Simulation summary

- Ba₂SrAg (010) [#62], film 11.1 angstroms in thickness: r2SCAN work function 2.3 eV
- orthorhombic BeSiN₂ [#33], Pd on the Be site, 1 of 8 replaced: HSE06 substitution energy 6.7 eV
- ordered InTe₀.₂₅S₀.₇₅ [#42]: PET-MAD-S 1.6 (machine-learned potential) (remark: doubtful: the cell and its end members may not have kept one structure) energy of mixing from InTe and InS in the I4/mcm structure 23.47 meV/atom
- Mg₃Hf₂ (11-20) [#166], film 9.5 angstroms in thickness: MS0 density of states within about 0.2 eV of the Fermi level 0.746 states/eV per atom
- CdGa₂Se₂Te₂ [#1], neutral Ga vacancy (site 2 of 2), 35-atom simulation cell: HSE06 theoretical gap between filled and empty levels 0.630 eV, net spin moment of the cell 1 μB, largest spin moment on one atom 0.351 μB
- NiAu₃ (110) [#123], film 4.1 angstroms in thickness: HSE06 theoretical band gap 0.0 eV
- CaCu₂Al (11-20) [#160], film 6.3 angstroms in thickness: HSE12s density of states within about 0.2 eV of the Fermi level 0.393 states/eV per atom
- V₄WRu [#123]: PBEsol density of states within about 0.2 eV of the Fermi level 0.569 states/eV per atom, shear modulus (Hill average) 92.61 GPa, Young's modulus (Hill average) 247.0 GPa, elastic constant C11 416.4 GPa, elastic constant C12 166.8 GPa, elastic constant C13 160.6 GPa
- ordered Cd₀.₅Hg₀.₅BeTe₂ [#121]: PBEsol (remark: doubtful) static dielectric constant 13
- PtTe2 [P-3m1], Ti substituting for Pt, 11.1% Ti: PBEsol (remark: doubtful: it relaxed to a cell whose proportions differ from the given one's by over 8%) density of states within about 0.4 eV of the Fermi level 0.413 states/eV per atom
- BaInTaO5 [C2/c], (110) surface, 11.0 Å film: PBEsol surface energy 0.7 J/m2
- ordered AlTa₀.₅Nb₀.₅O₄ [#8]: SevenNet-l3i5+D3(BJ) (machine-learned potential) formation energy -2.9 eV/atom